{"formula": "Sc4NiCu2Ga", "sg": "R-3m, rhombohedral", "xc": "PET-OMat-S (machine-learned potential)", "remark": "without LO-TO splitting", "top optical phonon [cm-1]": 240}
{"formula": "BaAl2Sn2", "sg": "I4/mmm, tetragonal", "xc": "PET-OMat-S (machine-learned potential)", "remark": "without LO-TO splitting", "top optical phonon [cm-1]": 230}